First-principles data

| crystal | symmetry | system | theory | remark | result |
|---|---|---|---|---|---|
| HfO₂ (hafnium dioxide) | Pca2₁ | nearest-neighbor V_O–Sr_Hf pair, +1 charge state, spin-1/2, at the O site with 3 Hf neighbors at an average distance of 2.10 Å, near-C1 symmetry | DD-PBE0 on HSE06 geometries | this charge is never the stable one; the electron may be partly the host's own | spin population summed over all Hf atoms -0.03 electrons; spin population summed over all O atoms 1.02 electrons; spin population summed over all Sr atoms 0.01 electrons |
| wurtzite Al₀.₈₆B₀.₁₄N(0001) film sandwiched between N-terminated VN(111) electrodes under short-circuit conditions | - | rock-salt VN contacts strained to fit a film 8 cation layers thick, ordered alloy with the less common cation in zigzag chains, single polarization domain | LDA on r²SCAN+rVV10 geometries | the same calculation in r2SCAN+rVV10 missed its lab check; an electrode reconstructed; an interface reacted; sensitive to spin; includes any change in the interface's bonding | electron barrier change ΔΦn upon polarization switching (away from the electrode minus toward it) 0.19 eV |
| OH-terminated m-ZrO₂(1̄11) (4.5 bridging OH nm⁻²) | - | Cl atom (bonded to Hf, and to Zr of the surface; accepting an H bond from O; one of 2 alike) of intact adsorbed HfCp2Cl2, at a coverage of 0.75/nm² | r²SCAN on r²SCAN+rVV10 geometries | partly dissociated, with a bond stretched by over 18%; at best metastable, as a reacted form is lower; a bond of the surface opens | ground-state partial charge on Cl from Bader analysis -0.73 e; Bader atomic charge q(Cl) in the core-hole final state, hole charge counted -0.02 e; Bader electrons gained by the adsorbate upon core-hole creation (overestimates the charge transfer) 0.16 |
| slab model of the orthorhombic Pca21 Hf₀.₅Zr₀.₅O₂ (100) surface (free-standing, 6 cation layers) | - | polar axis: c, ordering: alternate Hf/Zr planes, surface substitution: O → 2 F, count on each face: 2 per 26 Å² cell | one-shot HSE06 on r²SCAN+rVV10 orbitals and geometries | not checked against measurements; the bare film is only metastable | reaction energy ΔEr of the pristine film with HF, releasing H₂O, per O replaced by 2 F (negative if favourable) -2.021 eV; ΔIP vs. bare film (bulk VBM reference, mean of both surfaces) 1.52 eV |
| one Cs adatom on free-standing monolayer 1H-MoS₂ with one Mo replaced by Re | - | - | HSE06+rVV10 on r²SCAN+rVV10 geometries | not checked against measurements; assumes that the spin changes freely | through-sheet diffusion barrier from where the atom lands 12.60 eV; out-of-plane migration barrier through the layer, starting at the deepest site 12.67 eV |
| B-doped In₂O₃ (Ia-3, 6.25% of In sites substituted, 1.9×10²¹ cm⁻³) | - | uncharged dopants in a regular array, each next to 6 oxygen atoms, r2SCAN lattice as before doping, point symmetry 1 at the dopant, SOC ignored | LAK on r²SCAN geometries | not checked against measurements; another form is close in energy, and other methods may prefer it; other states lie between the host-like edges | calculated energy gap between the highest occupied and lowest unoccupied bands of the doped cell on the k-point mesh 1.569 eV |
| a-SiO₂ with 2.1 OSiMe3/nm² and 2.1 OH/nm² | - | C atom (in C5H9N2, which has no bond to the surface; bonded to H, C and N; one of 2 alike) of reacted 1,3-dimethylimidazol-2-ylidene (turned into C5H9N2 (with H from the slab, with no bond to the surface)), at a coverage of 0.69/nm² | r²SCAN ΔSCF on r²SCAN+rVV10 geometries | its lab check passed, but had no case like this; one small patch, and a learned potential made the glass; the surface is metastable, as it has a lower form; other products may be lower | BE(C 1s) relative to E_vac of the surface prior to adsorption (single-line experimental calibration) 291.79 eV |
| amorphous Ti42Si8N50 | - | - | r2SCAN | not checked against measurements; a learned potential made the glass | mean number of N neighbors of a Si atom (within 2.2 Å) 2.9 |
| reaction of TaCl₄F with HF to form TaCl₃F₂ and HCl in the gas phase | - | - | PBE0-D3(BJ)//ωB97X-D3(BJ) | the same calculation in ωB97M-V missed its lab check on activation energies | enthalpic barrier at 298 K from infinitely separated reactants along the singlet reaction path -8.1 kJ/mol |
| amorphous InZnO_x (In/Zn = 5/1) | - | In atom (neighbours O at 2.02, 2.05, 2.10 and 2.13 Å; H at 2.25 Å; nearest metal Zn at 2.97 Å; 2.25 Å from the defect) at an O vacancy with one H 2.5 Å away (charge 0; as H on metal; the missing O was bonded to 3 In and 1 Zn; the metals nearest to the vacant site are In at 2.0 Å, In at 2.4 Å, In at 2.5 Å, In at 2.5 Å and Zn at 3.7 Å) | LAK on r²SCAN geometries | a learned potential made the glass; it may ionize in a larger cell; this form is never the stable one in HSE06 | s-projected atomic spin population (PAW sphere) 0.001 electrons; p component of the local spin magnetization in the PAW sphere 0.001 electrons; local d spin magnetization in the PAW sphere 0.003 electrons |
| ZnSe (F-43m) with Al on 1.56% of the Zn sites (3.4×10²⁰ cm⁻³) | - | periodic array of neutral dopants, at the undoped r2SCAN lattice, no spin-orbit coupling | r2SCAN | the same calculation in HSE06 missed its lab check | calculated Eg(charged) − Eg(neutral) for the undoped host with as many extra electrons in jellium -0.008 eV; blue shift of the absorption edge of the undoped host at the same electron concentration in jellium 0.947 eV; optical effective mass of the undoped host with the same number of electrons added in a jellium background 0.300 m_0; unscreened plasma frequency of the undoped host with the same number of electrons in a jellium background 1.26 eV |
| WO(OH)Cl₂* + H* → WOCl₂* + H₂O* on W(110) | - | - | harmonic transition-state theory on rev-vdW-DF2 | this method missed its lab check on barriers; the path's real top is probably higher; only an estimate, as no saddle converged; further bonds break past the saddle | log10 of the forward reaction rate per site in s⁻¹ at unit coverages and 200 °C -1.0; log10 of the forward reaction rate per site in s⁻¹ at unit coverages and 300 °C 1.3; log10 of the forward reaction rate per site in s⁻¹ at unit coverages and 400 °C 3.0; log10 kb (s⁻¹ per site, unit coverages) at 300 °C 12.1 |
| gas-phase ion-pair formation e⁻ + TiCl3(Me-amd) → TiCl2(Me-amd)⁺ + Cl⁻ + e⁻ | - | Me-amd: N,N'-dimethylacetamidinato | B2GP-PLYP-D3(BJ)//ωB97X-D3(BJ) | not checked against measurements | Eth (thermochemical, 0 K) 6.64 eV |
| OH- and H-covered AlN(101̄0), each outermost Al bearing one OH and each outermost N one H | - | reaction O-H* + InMe3 → O-InMe2* + CH4 (first ligand exchange), in-plane supercell area 0.93 nm² | transition-state theory on rev-vdW-DF2//r²SCAN+rVV10 | r2SCAN+rVV10 missed its lab check on barriers | log10[k(300 °C)/s⁻¹], starting from the adsorbed state 8.6; log10[k(400 °C)/s⁻¹], starting from the adsorbed state 9.3 |
| the reaction SiH3CH3* → CH3* + SiH3* on Si-terminated Mo5Si3(110) | - | - | optB88-vdW//rev-vdW-DF2 | the same calculation in rev-vdW-DF2 missed its lab check; it probably has a faster way to split | transition-state energy relative to the adsorbed reactant 1.85 eV; transition-state energy relative to the gas-phase reactant 0.70 eV |
| the reaction CH3OH* → CH3* + OH* on Rh(111) precovered with 1.9 (Cp) per nm² | - | 1.57 nm² cell | RPBE//rev-vdW-DF2 | not checked against measurements | reaction energy relative to isolated adsorbed species, without coadsorbate interactions 0.16 eV |
| HfSiO4 | I41/amd | Au on Hf's site | r2SCAN | - | shortest Au–O bond length, q = -1 2.05 Å; displacement of Au from the lattice site in charge state -1 0.07 Å; shortest Au–O bond length, q = -2 2.18 Å; displacement of Au from the lattice site in charge state -2 0.01 Å; shortest Au–O bond length, q = -3 2.27 Å; displacement of Au from the lattice site in charge state -3 0.02 Å |
| Al₂SiO₅/GaN(0001) interface with a nearby oxygen vacancy | - | 4.0 Å into amorphous Al₂SiO₅ from interface 1 (Ga face, (0001), of GaN against Al₂SiO₅), site bonded to 2 Al + 1 Si | r2SCAN | one site in one model; a metastable level in HSE06; a nearby site is lower; a lower state of another sort isn't counted; includes a wider rearrangement of the stack; the same calculation in HSE06 missed its lab check | ε(+1/0) − E_VBM, GaN 1.60 eV |
| Mo(110) with half a monolayer of O adsorbed at three-fold hollows in a (2×1) pattern | - | C atom (in C13H17HfO; bonded to 3 H and O) of reacted Hf(MeCp)2Me(OMe) (split into C13H17HfO (on Mo and O) and CH3 (on Mo)), at a coverage of 0.55/nm² | r²SCAN ΔSCF on r²SCAN+rVV10 geometries | not checked against measurements; other products may be lower | core-level C 1s binding-energy shift (relative to C bonded to 3 H and O in gaseous Hf(MeCp)2Me(OMe), after adding the adsorbate-free surface's work function) -0.46 eV; initial-state part of the C 1s shift (relative to C bonded to 3 H and O in gaseous Hf(MeCp)2Me(OMe), after adding the adsorbate-free surface's work function) 1.53 eV; final-state (screening) part of the C 1s shift (relative to C bonded to 3 H and O in gaseous Hf(MeCp)2Me(OMe), after adding the adsorbate-free surface's work function) -1.99 eV |
| SiO2 on Si(111) | - | Si atom (bonded to 1 H at 1.47 Å and 3 O at 1.63 to 1.65 Å; 1.6 Å from the defect's centre; 2.6 Å into the amorphous SiO2 from the interface) at an O dangling bond (backed by one Si) (charge 0; spin moment 1 μB; 4.2 Å into the amorphous SiO2 from the interface) in a stack | PBEsol ΔSCF on HSE06 geometries | atoms' shifts narrowly missed their lab check; one small model of the interface; the mean of any spin-split line; atoms move off their sites; the defect has rebonded away from its first site; the frozen core made Si's shifts 12% too large in test molecules | Si 2p BE shift vs. the same atom without the defect 1.28 eV |
| gas-phase abstraction Ru(acac)2(CO)2 + CH3 → Ru(CH3C(O)CHC(CH2)O)(acac)(CO)2 + CH4 | - | acac: acetylacetonate | transition-state theory with Eckart tunneling on ωB97M-V//ωB97X-D3(BJ) | not checked against measurements | log₁₀ of the rate coefficient in cm³ molecule⁻¹ s⁻¹ at 100 °C in the high-pressure limit -18.2; log₁₀ of the rate coefficient in cm³ molecule⁻¹ s⁻¹ at 200 °C in the high-pressure limit -17.3; log₁₀ of the rate coefficient in cm³ molecule⁻¹ s⁻¹ at 300 °C in the high-pressure limit -16.6; log₁₀ of the rate coefficient in cm³ molecule⁻¹ s⁻¹ at 400 °C in the high-pressure limit -16.1 |
| rhombohedral perovskite lanthanum aluminum oxide | - | nearest-neighbor Hᵢ–Mg_Al pair, charge 0, C1 symmetry, atom: the defect's H, with 1 O, 1 Mg and 2 La as neighbours | r2SCAN | may depend on the cell's size and k-points | on-site IFC along the stiffest principal axis (rest of the lattice fixed) 34.4 eV/Å²; intermediate principal value of the onsite force-constant tensor Φii (all other atoms clamped) 5.98 eV/Å²; minimum principal value of the onsite force-constant tensor Φii (all other atoms clamped) 4.87 eV/Å²; harmonic zero-point energy difference (H minus D) 97 meV |
| amorphous In-Ga oxide (In:Ga = 1:2) | - | O atom (bonded to 1 In and 2 Ga; 2.90 Å from the defect) at interstitial H (charge -1; as H on metal; nearest metals In at 1.8 Å, In at 1.9 Å, Ga at 2.6 Å, Ga at 3.0 Å and Ga at 3.1 Å) | r2SCAN | not checked against measurements; a learned potential made the glass; usually not the lowest form at this charge; includes a lasting rearrangement of the glass; without the cell's charged background, about 0.2 eV higher per unit of positive charge; with the core hole its sign may differ | ΔEB(O 1s, initial state) with respect to the pristine-film O average 0.06 eV; initial-state O 1s core-level binding energy shift relative to the same atom in the defect-free structure -0.07 eV |
| ordered AlSb₀.₅As₀.₅ | P4̄m2 | F_Sb defect, ordered alloy | r²SCAN+rVV10 | - | shortest F–Al bond length, q = +2 1.88 Å; displacement of F from the lattice site in charge state +2 1.20 Å; shortest F–Al bond length, q = 0 1.88 Å; displacement of F from the lattice site in charge state 0 1.43 Å |
| GaP (gallium(III) phosphide) | - | Hg_Ga defect, charge 0, spin 1/2, about Cs symmetry, nucleus: P with 3 Ga at 2.32 to 2.35 Å and 1 Hg at 2.48 Å, 4.05 Å from the atom with the most spin, mean of 2 alike | HSE06 | probably depends on the cell's size; sensitive to the k-mesh; the isotropic part lacks core polarization | isotropic hfcc a(³¹P) 10.6 MHz; axial hyperfine parameter b of phosphorus-31 (with A∥ = a + 2b) 23.5 MHz |
| reactant complex of the gas-phase abstraction Ni(EtCp)2 + CH3 → Ni(cyclo[C(CHCH3)CHCHCHCH])(EtCp) + CH4 | - | spin doublet | ωB97X-D3(BJ) | - | d(C–H) for the bond broken by the reaction 1.10 Å; Mayer bond order of the reaction's scissile C–H bond 0.93; r(C–H) for the bond made in the reaction 2.62 Å; Mayer bond order of the new C–H bond made by the reaction 0.00 |
| ZrSiO4 | I41/amd | La on Zr's site next to La on Zr's site, charge -1, spin 1/2, about Cs symmetry, nucleus: La with 8 O at 2.29 to 2.53 Å, part of the defect, 2.41 Å from the atom with the most spin | HSE06 | the isotropic part lacks core polarization | eigenvalue of the ¹³⁹La hyperfine interaction tensor with the smallest absolute value 60.4 MHz; intermediate-magnitude principal value of the HFC tensor A(¹³⁹La) -93.1 MHz; principal ¹³⁹La hyperfine coupling of largest magnitude -100 MHz |
| conversion of surface-bound N₂H₄ to surface-bound NH₂NH and one H adatom on Ru(101̄5) with acac preadsorbed at an areal density of 1.8 nm⁻² | - | 1.69 nm² cell, acac: acetylacetonate | rev-vdW-DF2 | - | r(N···H) of the scissile bond in the transition structure 1.53 Å; magnitude of the TS imaginary frequency with the slab atoms held fixed 1193 cm-1; net QTAIM charge on the adsorbate in the transition state -0.11 e; ΔE_ZPE‡ for the forward reaction -0.25 eV |
| ferroelectric o-phase (Pca21) Hf₀.₅Zr₀.₅O₂ (001) layer between two grounded W (110) contacts | - | 8 cation planes, ordered alloy, coherently strained bcc W, abrupt single-domain, P (vs cubic fluorite) from bottom to top, H_i between cation planes 7 and 8 from the bottom, 1 per 79 Å², neutral cell | r²SCAN+rVV10 | not checked against measurements | uncorrected E_form of the added H (reference H₂, 0 K) 0.79 eV; Bader electron transfer ΔN (defect → bottom-electrode atoms) 0.05; defect-induced change in total Bader electron population of the top electrode's host atoms 0.13; Bader charge of the added H 0.61 e |
| free-standing Hf₀.₅Zr₀.₅O₂ slab (parent phase: tetragonal P42/nmc, orientation: (101), cation layers: 6) | - | indexed on a 3.6 × 3.6 × 5.2 Å cell, Hf and Zr in alternate planes, bare, doped with 1 Si for Hf per 45 Å² cell, dopants in the outermost cation layer | r²SCAN+rVV10 | not checked against measurements; the doped film is only metastable | silicon doping energy ΔE for film + SiO2 (α-cristobalite) → doped film + HfO₂ (monoclinic) 0.546 eV per Si; change in vacuum-level offset upon doping (face nearer the dopants minus far face) 0.11 eV |
| C | Fd-3m | B on C's site next to interstitial H, net spin 1 μB at charge -1 and 0 μB at charge -2 | HSE06 | the pair isn't bound at some charges; such barriers missed their lab check, and real ones can be far lower | classical barrier for electron capture at charge state -1 (configuration-coordinate diagram) 0.02 eV; Eb (Marcus), electron capture, q = -1 0.02 eV |
| the reaction C2H4* → CH2CH* + H* on Al-terminated Ni2Al3(10-11) | - | - | optB88-vdW//rev-vdW-DF2 | the same calculation in rev-vdW-DF2 missed its lab check | transition-state energy relative to the adsorbed reactant 1.36 eV; transition-state energy relative to the gas-phase reactant -0.35 eV |